[r2SCAN+rVV10] SrTiO₃ with an amorphous structure, reaction Sr-O + H2 → Sr-H + H-O of one molecule with one Sr-O bond, at one 2.55 Å bond picked for a low transition state, with the attacked Sr bonded to 8 O, and the leaving O to 2 Ti and 2 Sr at angles of 99°, 118° and 155° to the bond, with the molecule beside it, before it reacts (remark: a learned potential made the glass; other bonds change too): Bader charge of the attacked Sr = 1.63 e, Bader charge of the leaving O = -1.28 e, Bader charge of the molecule's attacking H = -0.06 e, Bader charge of the transferred H = 0.02 e